We ran DFT-PBE on HfTiO4 in I41md (+0.75% biaxial strain in the (001) plane) (remark: doubtful) and found that its effective mass of electrons is 1.38 m₀. When CdCaF4 in Cmmm is calculated with PBE+U, the effective mass of electrons is 0.58 m₀. We ran DFT-PBEsol on ordered Cd$_{0.8}$Mg$_{0.2}$Se in I-4m2 and found that its effective mass of electrons is 0.08 m₀. When ordered Ga$_{0.5}$Al$_{0.5}$As in P3m1 is calculated with DFT-PBE, the effective mass of electrons is 0.06 m₀. We ran DFT-PBEsol on GaScY$_{2}$Ba$_{4}$Se$_{10}$ in Cm (remark: doubtful) and found that its effective mass of electrons is 0.44 m₀. When Zr$_{2}$TiSiO$_{8}$ in Cmm2 is calculated with DFT-PBE (remark: doubtful), the effective mass of electrons is 1.71 m₀. We ran DFT (r2SCAN) on Ba3WO6 in R-3 and found that its effective mass of electrons is 1.04 m₀. We ran DFT-PBEsol on YNbO$_{4}$ (yttrium niobate) in P2$_{1}$/c (-0.5% biaxial strain parallel to (100)) (remark: doubtful) and found that its effective mass of electrons is 0.65 m₀. When red lead (Pb$_{3}$O$_{4}$) (-1% uniaxial deformation along [100]) is calculated with DFT-PBEsol, the effective mass of electrons is 0.36 m₀. When Si$_{2}$O$_{3}$H$_{2}$ in R-3 is calculated with r2SCAN+D3(BJ), the effective mass of electrons is 1.25 m₀. We ran DFT (r2SCAN) on TiZrMg$_{2}$O$_{6}$ in I4/m and found that its effective mass of electrons is 0.95 m₀. We ran DFT (r2SCAN) on KBBF (Be$_{2}$KBO$_{3}$F$_{2}$) ((0001) in-plane biaxial strain of -2.25%, no out-of-plane cell relaxation) and found that its effective mass of electrons is 0.59 m₀. We ran WC on GaInO$_{3}$ in R-3 (+2.4% biaxial strain parallel to (0001)) and found that its effective mass of electrons is 0.16 m₀. We ran DFT-PBE on ZrSi$_{2}$C$_{3}$ in P3m1 (remark: doubtful) and found that its effective mass of electrons is 0.64 m₀. We ran PBE+D3(BJ) on GaIn$_{3}$Se$_{2}$S$_{2}$ in P3m1 (-1.2% biaxial strain parallel to (0001)) and found that its effective mass of electrons is 0.13 m₀. We ran rVV10 on HfGeSn$_{2}$O$_{8}$ in Pmm2 and found that its effective mass of electrons is 0.18 m₀.